compound & symmetry & theory & magnetic moment at the terbium sites with 4f moments omitted [μ_B] \\
\hline
MgTb$_2$ & I4/mmm & DFT-r2SCAN & 0.21 \\